DFT results

When the elementary step Ta(NH₂)Br₃* → Ta(NH)Br₃* + H* on the N-terminated (101̄1) surface of ε-phase TaN is calculated with rev-vdW-DF2, the N-H distance in the transition state (breaking bond) is 1.34 Å, the magnitude of the transition state's imaginary frequency (rigid slab) is 1208 cm-1, the net Bader charge on the adsorbate in the transition state is -0.87 e and the zero-point correction to the forward barrier is -0.19 eV.
When the reaction N2H4* + O* → NH2NH* + OH* on Mo(111) is calculated with rev-vdW-DF2, the N-H distance in the transition state (breaking bond) is 1.32 Å, the H-O distance in the transition state (forming bond) is 1.20 Å, the magnitude of the transition state's imaginary frequency (rigid slab) is 980 cm-1, the net Bader charge on the adsorbate in the transition state is -1.11 e and the zero-point correction to the forward barrier is -0.13 eV.
We ran rev-vdW-DF2 on the reaction Ti(N(CH3)2)(NH)* → Ti(N(CH3)2)N* + H* on N/Ti-terminated TiN(100) (remark: the barrier may be too low, as DFT didn't follow the whole path) and found that its N-H distance in the transition state (breaking bond) is 1.46 Å, its magnitude of the transition state's imaginary frequency (rigid slab) is 1208 cm-1, its net Bader charge on the adsorbate in the transition state is -0.53 e and its zero-point correction to the forward barrier is -0.11 eV.
When the reaction MoCp(NH)* → MoCpN* + H* on Mo/N-terminated β-Mo2N(001) is calculated with rev-vdW-DF2, the N-H distance in the transition state (breaking bond) is 1.44 Å, the magnitude of the transition state's imaginary frequency (rigid slab) is 1215 cm-1, the net Bader charge on the adsorbate in the transition state is -0.59 e and the zero-point correction to the forward barrier is -0.21 eV.
When NH₃(ads) → NH₂(ads) + H(ads) on the Ru(101̄5) surface is calculated with rev-vdW-DF2, the N-H distance in the transition state (breaking bond) is 1.43 Å, the magnitude of the transition state's imaginary frequency (rigid slab) is 1167 cm-1, the net Bader charge on the adsorbate in the transition state is -0.13 e and the zero-point correction to the forward barrier is -0.17 eV.